When one Pt adatom on free-standing 1L 1H-MoS2 with one substitutional Re (Re_Mo) (transition-state structure for through-plane migration across the sheet) is calculated with r2SCAN+rVV10 (remark: the top is a crossing of two electronic states), the distance of the atom from the monolayer mid-plane is 0.15 Å, the Bader charge of Pt is 0.01 e, the site-projected moment of Pt (Hirshfeld scheme) is 0.13 Bohr magnetons, the total magnetic moment is 1 Bohr magnetons, the shortest Pt-S distance is 2.26 Å and the shortest Pt-Re distance is 2.46 Å.
We ran r2SCAN+rVV10 on single calcium adatom on suspended monolayer SnS2 (1T polytype) without defects (transition-state structure for through-plane migration across the sheet) and found that its distance of the atom from the monolayer mid-plane is 2.69 Å, its Bader charge of Ca is 1.54 e, its site-projected moment of Ca (Hirshfeld scheme) is 0.00 Bohr magnetons, its total magnetic moment is 0 Bohr magnetons, its shortest Ca-S distance is 2.59 Å and its deformation energy, E_def, of the 2D sheet is 5.55 eV.
When single Cr atom on freestanding 1H-phase WSe2 monolayer with both Se atoms removed from each of two neighbouring columns (relaxed adsorption geometry) is calculated with r2SCAN+rVV10 (remark: this method missed its lab check), the distance of the atom from the monolayer mid-plane is 2.04 Å.
We ran r2SCAN+rVV10 on single-atom Zr on a suspended graphene sheet with a 4O-substituted divacancy rim (relaxed adsorption geometry) (remark: this method missed its lab check) and found that its distance of the atom from the monolayer mid-plane is 0.38 Å.
When Sb (single atom) / free-standing 1L h-BN with tetravacancy (1 B + 3 adjacent atoms missing) (relaxed adsorption geometry) is calculated with r2SCAN+rVV10 (remark: this method missed its lab check), the distance of the atom from the monolayer mid-plane is 1.82 Å.
When one bismuth atom on a free-standing, defect-free hexagonal BN monolayer (relaxed adsorption geometry) is calculated with r2SCAN+rVV10 (remark: this method missed its lab check), the distance of the atom from the monolayer mid-plane is 3.53 Å.
When one K adatom on free-standing 1L 1H-MoS2 with one substitutional Re (Re_Mo) (relaxed adsorption geometry) is calculated with r2SCAN+rVV10 (remark: this method missed its lab check), the distance of the atom from the monolayer mid-plane is 4.03 Å.
When one V atom on free-standing monolayer 1H-WS2 with two S vacancies, one in each face and as close as they can be (at the transition state for passing through) is calculated with r2SCAN+rVV10, the distance of the atom from the monolayer mid-plane is 0.37 Å, the Bader charge of V is 0.63 e, the site-projected moment of V (Hirshfeld scheme) is 0.24 Bohr magnetons, the total magnetic moment is 1 Bohr magnetons, the shortest V-W distance is 2.16 Å and the shortest V-S distance is 2.52 Å.
We ran r2SCAN+rVV10 on single iron adatom on suspended monolayer HfSe2 (1T polytype) without defects (relaxed adsorption geometry) (remark: this method missed its lab check) and found that its distance of the atom from the monolayer mid-plane is 1.97 Å.
We ran r2SCAN+rVV10 on Zr adatom on free-standing 1H-MoS2 monolayer with a θ = 21.8° 5-7 tilt GB featuring S-S bonds (at the global minimum of the potential energy surface) and found that its distance of the atom from the monolayer mid-plane is 0.00 Å, its Bader charge of Zr is 1.71 e, its shortest Zr-S distance is 2.51 Å and its shortest Zr-Mo distance is 2.71 Å.
When one Kr atom on free-standing graphene with a six-atom hole (one ring) whose 6 rim atoms each carry one H (physically adsorbed) is calculated with r2SCAN+rVV10, the guest–midplane distance is 2.64 Å, the lateral distance from the defect center is 0.03 Å, the Bader charge on Kr is 0.01 e, the distance from the guest Kr to the nearest H atom in the sheet is 3.21 Å, the maximum displacement of the membrane atoms is 0.04 Å and the total spin magnetic moment is 0.00 Bohr magnetons.
We ran rev-vdW-DF2 on lone nickel adatom on suspended monolayer 1H-TaS2 with a tantalum monovacancy (at the global minimum of the potential energy surface) and found that its distance of the atom from the monolayer mid-plane is 0.24 Å, its Bader charge of Ni is 0.44 e, its site-projected moment of Ni (Hirshfeld scheme) is 0.00 Bohr magnetons, its total magnetic moment is 0 Bohr magnetons, its shortest Ni-S distance is 2.25 Å and its shortest Ni-Ta distance is 2.92 Å.
When lone titanium adatom on suspended monolayer 1H-MoTe2 with a molybdenum monovacancy (transition-state structure for through-plane migration across the sheet) is calculated with r2SCAN+rVV10 (remark: the top is a crossing of two electronic states), the distance of the atom from the monolayer mid-plane is 2.75 Å, the Bader charge of Ti is 1.25 e, the site-projected moment of Ti (Hirshfeld scheme) is 1.20 Bohr magnetons, the total magnetic moment is 2 Bohr magnetons, the shortest Ti-Te distance is 2.57 Å and the deformation energy, E_def, of the 2D sheet is 0.89 eV.
When an isolated Au atom on suspended single-layer h-BN containing a V_B, strained 2% biaxially in tension (relaxed adsorption geometry) is calculated with r2SCAN+rVV10 (remark: this method missed its lab check), the distance of the atom from the monolayer mid-plane is 1.25 Å.
When single magnesium atom on free-standing graphene with a four-atom vacancy centred on one C with its three neighbours, its 6 edge atoms each bonded to one H (relaxed adsorption geometry) is calculated with r2SCAN+rVV10 (remark: this method missed its lab check), the distance of the atom from the monolayer mid-plane is 1.70 Å.
We ran r2SCAN+rVV10 on single Mg atom on freestanding 1T-ZrS2 monolayer with two S vacancies at nearest sites on opposite faces (relaxed adsorption geometry) (remark: this method missed its lab check) and found that its distance of the atom from the monolayer mid-plane is 1.98 Å.
We ran r2SCAN+rVV10 on one Pd atom on substrate-free graphene with a complex of one C vacancy and 3 N substitutionals on its rim sites (transition-state structure for through-plane migration across the sheet) and found that its distance of the atom from the monolayer mid-plane is 0.01 Å, its Bader charge of Pd is 0.73 e, its shortest Pd-N distance is 1.87 Å, its shortest Pd-C distance is 2.26 Å and its deformation energy, E_def, of the 2D sheet is 2.96 eV.
When one Al atom on defect-free freestanding single-layer 1H-WSe2 (relaxed adsorption geometry) is calculated with r2SCAN+rVV10 (remark: this method missed its lab check), the distance of the atom from the monolayer mid-plane is 3.47 Å.
We ran r2SCAN+rVV10 on one Sn atom on freestanding single-layer graphene hosting a DV(555-777) defect (relaxed adsorption geometry) (remark: this method missed its lab check) and found that its distance of the atom from the monolayer mid-plane is 2.12 Å.
We ran r2SCAN+rVV10 on an isolated Ag atom on suspended single-layer h-BN containing a V_B, strained 6% biaxially in tension (relaxed adsorption geometry) (remark: this method missed its lab check) and found that its distance of the atom from the monolayer mid-plane is 0.96 Å.
We ran r2SCAN+rVV10 on one Au atom on ideal, vacancy-free freestanding monolayer graphene (relaxed adsorption geometry) (remark: this method missed its lab check) and found that its distance of the atom from the monolayer mid-plane is 2.42 Å.
We ran r2SCAN+rVV10 on single Zn atom on freestanding pristine monolayer GaS (relaxed adsorption geometry) (remark: this method missed its lab check) and found that its distance of the atom from the monolayer mid-plane is 5.37 Å.
When one Ti atom on free-standing monolayer h-BN with a single B vacancy whose 3 rim atoms are replaced by O (relaxed adsorption geometry) is calculated with r2SCAN+rVV10 (remark: this method missed its lab check), the distance of the atom from the monolayer mid-plane is 1.04 Å.
When one Zr atom on free-standing pristine monolayer 1T-SnS2 (at its deepest site) is calculated with r2SCAN+rVV10, the distance of the atom from the monolayer mid-plane is 0.40 Å, the Bader charge of Zr is 2.12 e and the shortest Zr-S distance is 2.45 Å.